compound & space group & theory & calculated least direct gap with spin-orbit coupling [eV] & experiment \\
\hline
thallium vanadium sulfide & I-43m & r²SCAN+rVV10 & 2.09 & band gap 1.76 eV (cubic, photoconductivity) \\